Calculated properties

With PBEsol, we obtain for iodine substituting for carbon in beta-SiC (charge +1) (remark: from a small supercell, whose images affect the defect strongly) a distance from I to Si (the 4 nearest Si) of 2.45 Å and a stretching force constant between I and Si (the 4 nearest Si) of 8.0 eV/Å².